Task: estimate the PET-MAD, on structures that it relaxed and DFT didn't result for the (110) surface of tetragonal Ba4ZnO in P4/nmm (remark: on (110), with the saddle 0.04 eV below the gas).
Answer: barrier to splitting gaseous NH3 by a learned potential, which relaxed the structures 0.00 eV